DFT results

| Compound | Symmetry | System | Functional | Result |
|---|---|---|---|---|
| monoclinic ordered Mg0.5Zn0.5O(010) slab | #12 | t_film = 7.5 Å | r2SCAN | surface energy 2.09 J/m2 |
| tetragonal Sr2TiNbO6 | #123 | - | PBE | density of states within about 0.4 eV of the Fermi level 0.199 states/eV per atom |